First-principles data

At the r²SCAN+rVV10 with HSE06 band edges level, the Te self-interstitial in cadmium zinc telluride CdZn$_3$Te$_4$ in No. 215 shows a number of unpaired electrons in the +2 charge state of 0.00, a number of unpaired electrons in the +1 charge state of 1 and a number of unpaired electrons in the 0 charge state of 0.00.
At the r²SCAN with HSE06 band edges level, the H interstitial in magnesium carbide Mg$_2$C$_3$ in No. 12 shows a number of unpaired electrons in the +1 charge state of 0.00, a number of unpaired electrons in the 0 charge state of 1 and a number of unpaired electrons in the -1 charge state of 0.00.
At the r²SCAN+rVV10 with HSE06 band edges level, a vanadium substitutional on Sn in SnCdAg$_2$Se$_3$S in No. 8 shows a number of unpaired electrons in the +1 charge state of 0.00 and a number of unpaired electrons in the 0 charge state of 1.
According to r²SCAN with HSE06 band edges, Si vacancy in LaSiBO5 in P31 has a number of unpaired electrons in the +2 charge state of 0.00, a number of unpaired electrons in the 0 charge state of 2, a number of unpaired electrons in the -1 charge state of 1, a number of unpaired electrons in the -2 charge state of 0.00 and a number of unpaired electrons in the -4 charge state of 0.00.